With PET-OMat-S+D3(BJ) (machine-learned potential), we obtain for GaAlB2N4 in Cm a mean atomic volume of 8 Å^3/atom.
Calculations on GeTiO4 in Pmmm with rigid-ion Morse (force field) yield a mean atomic volume of 10 Å^3/atom.